- Ti36Al20N21 (P-3m1): r²SCAN, from the Fermi surface mean plasma frequency 2.95 eV
- Ta2B3Se (P-3m1): r²SCAN, from the Fermi surface mean plasma frequency 3.89 eV
- MnNiAsP (P3m1): r²SCAN, from the Fermi surface mean plasma frequency 4.65 eV
- ScZr2Ga2 (P4/mbm): r²SCAN, from the Fermi surface mean plasma frequency 2.52 eV